Simulation summary

compound, symmetry, theory, remark, MgSe–BaSe mixing energy (Fm-3m endmembers as reference) [meV/atom]
BaMg3Se4, Pm-3m, PET-OMAD-S (machine-learned potential), doubtful: the cell and its end members may not have kept one structure, 279.1